HSE06 predicts that a film with its surfaces parallel to the (10-10) planes of Ag<sub>6</sub>LaSr<sub>2</sub> (about 14 Å thick ({11-20} on the underlying hexagonal axes)) has a density of states within about 0.2 eV of the Fermi energy of 0.440 states/eV per atom. r²SCAN predicts that the PtMo<sub>2</sub>Nb(110) surface [Ama2] (8.2 Å film) has a density of states within about 0.2 eV of the Fermi energy of 0.893 states/eV per atom. r²SCAN gives the Al<sub>4</sub>Ga<sub>2</sub>La(100) surface [Cmmm] (8.5 Å film) a density of states within about 0.2 eV of the Fermi energy of 0.439 states/eV per atom. HSE06 predicts that a (100) film of ScGeO (about 7 Å thick (on the ordered crystal's own axes), with La for the outermost Sc) (remark: doubtful) has a density of states within about 0.2 eV of the Fermi energy of 0.237 states/eV per atom. HSE06 predicts that the PdPtZrMg(110) surface [F-43m] (6.9 Å film) (remark: doubtful) has a density of states within about 0.2 eV of the Fermi energy of 0.582 states/eV per atom. BEEF-vdW gives the (110) surface of TiMnRhCo [F-43m] (8.4 Å film) (remark: doubtful) a density of states within about 0.2 eV of the Fermi energy of 0.660 states/eV per atom, a spin polarization P close to the Fermi level of -16.93 % and a largest local magnetic moment (spin contribution) of 3.688 Bohr magnetons. r²SCAN gives CrW [P4/nmm] a density of states within about 0.2 eV of the Fermi energy of 0.530 states/eV per atom and an average Fermi velocity of 4.172 10⁵ m/s. GGA-PBEsol predicts that the Au<sub>3</sub>V(100) surface [P4/nmm] (6.2 Å film) has a density of states within about 0.2 eV of the Fermi energy of 0.680 states/eV per atom. vdW-DF-C09 predicts that a film with its surfaces parallel to the (100) planes of VZrSb (about 8 Å thick (on the ordered crystal's own axes)) has a density of states within about 0.2 eV of the Fermi energy of 0.728 states/eV per atom. HSE06 gives the CuPt<sub>2</sub>Y(100) surface [I4/mmm] (10.2 Å film) (remark: doubtful) a density of states within about 0.2 eV of the Fermi energy of 0.336 states/eV per atom. GGA-PBEsol gives the Ni<sub>3</sub>MnMg<sub>2</sub>(10-10) surface [P6<sub>3</sub>/mmc] (12.7 Å film) a density of states within about 0.2 eV of the Fermi energy of 0.708 states/eV per atom, a spin polarization P close to the Fermi level of 9.44 % and a largest local magnetic moment (spin contribution) of 2.951 Bohr magnetons. vdW-DF-cx predicts that the Ga<sub>3</sub>Co<sub>6</sub>Fe(010) surface [P2<sub>1</sub>/m] (6.0 Å film) has a density of states within about 0.2 eV of the Fermi energy of 1.100 states/eV per atom, a spin polarization P close to the Fermi level of -54.39 % and a largest local magnetic moment (spin contribution) of 2.813 Bohr magnetons. MVS predicts that the InCu<sub>2</sub>SeS<sub>2</sub>(010) surface [Cc] (17.4 Å film) has a density of states within about 0.2 eV of the Fermi energy of 0.592 states/eV per atom. HSE06 predicts that a film with its surfaces parallel to the (101) planes of Au<sub>5</sub>Co (about 11 Å thick ({331} on the underlying cubic axes), with Zn for the outermost Au) has a density of states within about 0.2 eV of the Fermi energy of 0.269 states/eV per atom, a spin polarization P close to the Fermi level of -16.70 % and a largest local magnetic moment (spin contribution) of 2.387 Bohr magnetons. LDA predicts that Ba2ZnAl2 [Immm] has a density of states within about 0.2 eV of the Fermi energy of 0.879 states/eV per atom. HSE06 predicts that Nb<sub>2</sub>TaGe<sub>6</sub> [C222] has a density of states within about 0.2 eV of the Fermi energy of 0.344 states/eV per atom.